* monoclinic ZrO2 [P2_1/c, no. 14], fluorine–titanium defect pair (F(O)–Ti(Zr)), charge 0, spin 1/2, on the O site with 3 Zr at a mean 2.09 Å, about C1 symmetry, nucleus: Ti with 6 O at 2.03 to 2.27 Å and 1 F at 2.14 Å, part of the defect and with the most spin: DFT-HSE06 (remark: transition-metal guests' couplings missed their lab check; much of the isotropic part may be the PAW potential's error; the orbital term is left out, and may be large) ⁴⁷Ti principal hyperfine coupling constant (smallest in magnitude) 21.1 MHz, principal titanium-47 hyperfine parameter of intermediate magnitude 34.5 MHz, ⁴⁷Ti principal hyperfine coupling constant (largest in magnitude) 80.9 MHz, core spin-polarisation contribution to the ⁴⁷Ti Fermi contact term 61.8 MHz